*CH$_{2}$C(C)O + *O → *CHC(C)O + *OH on Mo(110) by harmonic transition-state theory on r2SCAN+rVV10//rev-vdW-DF2 (remark: the same calculation in rev-vdW-DF2 missed its lab check on barriers) => log10 of the forward rate coefficient in s⁻¹ per surface site at 200 °C, for unit coverages of the reactants -4.8, log10 of the forward rate coefficient in s⁻¹ per surface site at 300 °C, for unit coverages of the reactants -1.7, log10 of the forward rate coefficient in s⁻¹ per surface site at 400 °C, for unit coverages of the reactants 0.5, log10 of the reverse rate constant in s⁻¹ at 300 °C, per site at unit coverages 8.1
reaction cyclo[C(CH3)(NCH3)N(CH3)Si]* → SiN(C(CH3)(NCH3))(CH3)* on Ru(10-11) by harmonic transition-state theory on RPBE//rev-vdW-DF2 (remark: a pose with a barely broken bond is lower; DFT didn't follow the whole path) => log10 of the forward rate constant in s⁻¹ at 200 °C 5.9, log10 of the forward rate constant in s⁻¹ at 300 °C 7.1, log10 of the forward rate constant in s⁻¹ at 400 °C 7.9